Calculated properties

Q: What does r2SCAN with HSE06 band edges give for Y_Ga in Ga3AlP4 in P-43m (an ordered alloy)?
A: The sole stable charge state is 0.00 e.

Task: estimate the DD-RSH-CAM result for interstitial Pt in trigonal Te in P3121 (remark: a lower state may be missing; a further charge may be stable; this method missed its lab check).
Answer: sole stable charge state 0.00 e